{"compound": "TaTe3", "space_group": "P21/m", "method": "r2SCAN+rVV10", "hyperbolic window width ΔE [eV]": 0.43, "chroma √(a*² + b*²)": 3, "color coordinate L*": 72, "a* value": 0.00, "b*": 3, "minimum plasma frequency over polarization directions [eV]": 0.70}
{"compound": "K3(N3)2Cl", "space_group": "P4/mmm", "method": "DFT-HSE06", "calculated band gap [eV]": 5.19}
{"compound": "Cs2NaAlP2", "space_group": "Ibam", "method": "vdW-DF3-opt2", "cell volume per atom [Å³/atom]": 28.2}
{"compound": "WC-type ZrTe", "method": "DFT-r2SCAN", "mass per unit volume [g/cc]": 7.49, "formation energy with respect to competing phases [meV per atom]": -25, "energy of cohesion [eV atom⁻¹]": 5.02, "DOS at EF [per eV per atom]": 0.12}
{"compound": "SbTeBr", "space_group": "Pnma", "method": "r2SCAN+rVV10", "remark": "without LO-TO splitting", "highest-frequency Γ mode without LO–TO splitting [cm-1]": 180}
{"compound": "CrB-type ZrAl", "space_group": "Cmcm", "method": "DFT-r2SCAN", "r2SCAN resistivity of a square wire of width 8 nm at 300 K [μΩ-cm]": 23.7}
{"compound": "CuAl4Sb3Te2", "space_group": "I-4m2", "method": "DFT-r2SCAN", "magnetic moment [μ_B/atom]": 0.00}
{"compound": "Sc(SCN)S", "space_group": "P2_1/m", "method": "r2SCAN+rVV10", "mass per unit volume [g/cc]": 2.25, "energy of cohesion [eV atom⁻¹]": 5.52}
{"compound": "Cu2BeAl", "space_group": "Fm-3m", "method": "DFT-r2SCAN", "spectral width of the transparent region above the lowest plasmon frequency [eV]": 0.00, "hyperbolic window width ΔE [eV]": 0.00, "chroma √(a*² + b*²)": 19, "color coordinate L*": 70, "a* value": -12, "b*": -15}
{"compound": "double perovskite LiSr2ReO6", "space_group": "I4/m", "method": "DFT-r2SCAN", "cell volume per atom [Å³/atom]": 12.2}
{"compound": "Sr2(CO3)(SeO3)", "space_group": "Pm", "method": "DFT-HSE06", "calculated smallest direct gap [eV]": 6.05}
{"compound": "Zr2HgN", "space_group": "P6_3/mmc", "method": "PBEsol, Reuss's bound at 300 K", "bulk modulus in the Reuss approximation at 300 K calculated with the PBEsol functional [GPa]": 144}